| Crystal | Space group | Case | Method | Remark | Result |
|---|---|---|---|---|---|
| Zr2Au2C | R-3m | - | PBEsol | - | N(E) within ~0.2 eV of EF 0.468 states/eV per atom; G_VRH 56.13 GPa; Young's modulus E in the Hill approximation 149.5 GPa; elastic stiffness constant C11 202.3 GPa; elastic stiffness constant C12 87.95 GPa; elastic stiffness constant C13 133.3 GPa |
| Sn3SiC | Ima2 | at 4 GPa | MS0 | doubtful | N(E) within ~0.2 eV of EF 0.288 states/eV per atom |
| molybdenum monocarbide (MoC) | P-6m2 | on the lattice of VC | HSE06 | - | N(E) within ~0.2 eV of EF 0.148 states/eV per atom; G_VRH 333.3 GPa; Young's modulus E in the Hill approximation 843.5 GPa; elastic stiffness constant C11 906.5 GPa; elastic stiffness constant C12 442.3 GPa; elastic stiffness constant C13 335.4 GPa |
| CsAuTe | Cmcm | - | PBEsol | - | directionally averaged hole effective mass (harmonic mean) 0.594 m₀ |